At the DFT-r2SCAN level, TaZn3 (Pm-3m) shows a shear elastic modulus of 83 GPa and a Young modulus of 210 GPa.
At the r2SCAN+rVV10 level, KSb2O4 (Fd-3m) shows a current spin polarisation (positive for majority spin) of -99 %, a r.m.s. velocity on the Fermi surface of 1.08 10⁵ m/s, a minimum plasma energy ħω_p over all directions of 0.50 eV, a resistivity–mean free path product of 224.2 10⁻¹⁶ Ω m², a resistivity–mean free path product along the most favorable axis of 224.2 10⁻¹⁶ Ω m² and a ρλ along the worst axis of 224.2 10⁻¹⁶ Ω m².